{"formula": "HfRu on a CdTe(001) substrate", "xc": "r²SCAN with HSE06 band edges", "remark": "this method failed its lab check", "barrier height Φ_Bn [eV]": 1.00, "barrier height Φ_Bp [eV]": 0.24}
{"formula": "Zn3Ru electrode on a-ZrO2", "xc": "r²SCAN", "remark": "a learned potential made the glass; this method failed a lab check: effective work function on HfO₂", "effective metal work function [eV]": 3.751}
{"formula": "YGe on a Si(001) substrate", "xc": "r²SCAN", "interface energy [J m⁻²]": 0.30}
{"formula": "4H-SiC channel with an a-Ga0.9Ba0.1O1.45 dielectric", "xc": "dielectric-dependent PBE0", "remark": "a learned potential made the glass", "computed gate dielectric bandgap [eV]": 5.096}
{"formula": "F-43m GaAs(110) on P-4m2 InGaP2(112) [zincblende (110)], fit 2", "xc": "r²SCAN+rVV10", "W_sep [J m⁻²]": 1.79, "min. cross-interface atomic distance [Å]": 2.36, "interface dipole barrier [eV]": 0.01}
{"formula": "Cmcm HfGe2(010) on Fm-3m ZrO2(110)", "xc": "r²SCAN+rVV10", "smallest cross-interface atomic separation [Å]": 2.12, "potential step due to the interface dipole [eV]": 2.21}
{"formula": "TaSi2 on a Si(110) substrate", "xc": "r²SCAN", "interface energy [J m⁻²]": 1.58}
{"formula": "Rh(001) on Ta3N5(110) (pseudobrookite structure)", "xc": "r²SCAN+rVV10", "interlayer distance at the interface [Å]": 1.60}
{"formula": "P-4m2 AlInAs2(112) [zincblende (110)] on P-4m2 AlInP2(112) [zincblende (110)], fit 2", "xc": "HSE06", "remark": "not checked against measurements", "E_v(AlInAs2) - E_v(AlInP2) [eV]": 0.53, "E_c(AlInAs2) - E_c(AlInP2) [eV]": -0.24}
{"formula": "Ir(111) on top of SnO2-ended BaSnO3(001) (cubic perovskite structure)", "xc": "r²SCAN+rVV10", "interlayer distance at the interface [Å]": 2.16}
{"formula": "Ge in place of Si at the interface of TiSi(010) on Si(110)", "case": "1.59×10¹⁴ per cm²", "xc": "r²SCAN", "remark": "the contact is strongly strained; an idealized interface; this method failed its lab check", "relative energy E_rel on an interior Si lattice site (main interface site taken as zero) [eV]": 0.09, "substitutional impurity energy in the fifth atomic plane of silicon, referenced to the principal interfacial site [eV]": 0.09, "energy at the substitutional site in the third Si atomic layer relative to the main interface site [eV]": 0.07, "energy at the substitutional site in the second Si atomic layer relative to the main interface site [eV]": 0.07, "energy with respect to the main interfacial site when replacing Si in the first atomic layer of silicon [eV]": 0.00, "site energy when replacing silicon in the interior of TiSi, with the main interface site taken as zero [eV]": 0.49}
{"formula": "crystalline Cu3Al electrode on a-ZrO2", "xc": "r²SCAN", "remark": "a learned potential made the glass", "Φ_m,vac (separated metal slab) [eV]": 4.565, "unrelaxed W_sep [J m⁻²]": 1.686}
{"formula": "bcc Cs(110)/orthorhombic ZnGeN2(010) interface", "xc": "r²SCAN+rVV10", "remark": "this method failed a lab check: work of separation", "W_sep [J m⁻²]": 0.89}
{"formula": "tetragonal Fe2B(001)/β-TeO3(01-12) interface", "xc": "r²SCAN+rVV10", "smallest cross-interface atomic separation [Å]": 1.34, "potential step due to the interface dipole [eV]": -2.41}
{"formula": "P213 RhSi(110) on Pnma LaYO3(100)", "xc": "r²SCAN+rVV10 with HSE06 band edges", "remark": "this method failed a lab check: a barrier's change between two metals on one substrate", "barrier height Φ_Bn [eV]": 2.52, "barrier height Φ_Bp [eV]": 3.83}
{"formula": "cubic Ge(110)/tetragonal CdSiAs2(110) junction", "xc": "r²SCAN+rVV10 with HSE06 band edges", "remark": "not checked against measurements", "E_v(Ge) - E_v(CdSiAs2) [eV]": 0.82, "E_c(Ge) - E_c(CdSiAs2) [eV]": 0.03}
{"formula": "Au3Cu on SiGe(110)", "xc": "r²SCAN", "interface energy [J m⁻²]": 0.52}
{"formula": "Ga0.25Al0.75Sb/MgTe0.5Se0.5 interface grown on Al0.1875Ga0.8125Sb(110)", "xc": "HSE06 with spin–orbit coupling", "remark": "this method failed a lab check: barrier for electrons", "E_c(MgTe0.5Se0.5) - E_c(Ga0.25Al0.75Sb) [eV]": -0.096}
{"formula": "orthorhombic CaSc2O4(001)/cubic LaAlO3(110) interface", "xc": "r²SCAN+rVV10", "W_sep [J m⁻²]": 1.75, "smallest cross-interface atomic separation [Å]": 1.85, "potential step due to the interface dipole [eV]": -0.53}
{"formula": "cubic Ti2C(111)/trigonal HfS2(0001) interface", "xc": "r²SCAN+rVV10", "smallest cross-interface atomic separation [Å]": 2.29, "potential step due to the interface dipole [eV]": -0.55}
{"formula": "cubic PtSn2(110)/zinc-blende AlSb(110) interface", "xc": "r²SCAN+rVV10", "remark": "this method failed a lab check: work of separation", "W_sep [J m⁻²]": 1.06}
{"formula": "Pm-3m ScAl3(111) on P-3m1 HfS2(0001)", "xc": "r²SCAN+rVV10", "smallest cross-interface atomic separation [Å]": 2.57, "potential step due to the interface dipole [eV]": -0.80}
{"formula": "hexagonal CrSb(10-10)/trigonal CaMg2N2(10-11) interface", "xc": "r²SCAN+rVV10", "remark": "this method failed a lab check: work of separation", "W_sep [J m⁻²]": 1.08}
{"formula": "MgAl2S4/HfNI heterobilayer", "xc": "r²SCAN+rVV10", "binding energy per unit area [meV/Å²]": 13.89, "van der Waals gap [Å]": 3.677, "interface dipole barrier [eV]": -0.019}